First-principles data

crystal  case  method  highest occupied level of the slab (after the step, with any gaseous product gone, relative to vacuum) [eV]  lowest unoccupied level of the slab (after the step, with any gaseous product gone, relative to vacuum) [eV]  change in the cell's outward dipole (after the step, with any gaseous product gone, from the surface before the step) [e Å]
(101) face of α-cristobalite (SiO2) bearing 4.9 single silanols (≡Si–OH) per square nanometre  reaction O-GaEt2* + N2O → O-GaEt(OEt)* + N2 (oxidant's insertion; following O-H* + GaEt3 → O-GaEt2* + C2H6; the grafted Ga is bonded to one O and one OH of the surface), 1.63 nm² cell  r2SCAN+rVV10  -6.54  -1.31  0.19